{"formula": "clean m-HfO2(001)", "case": "surface Hf atom (bonded to 6 O and H; 1.2 Å below the adsorbate-free surface's top heavy atom) beside intact adsorbed SiH4, 0.95 nm⁻² coverage", "xc": "HSE06 ΔSCF on r²SCAN+rVV10 geometries", "remark": "its lab check passed, but had no case like this; the surface is metastable, as it has a lower form; at best metastable, as a reacted form is lower; a bond of the surface opens; less sure for a transition metal in a compound", "core-level Hf 4f7/2 binding-energy shift (relative to the substrate's own line) [eV]": 0.07}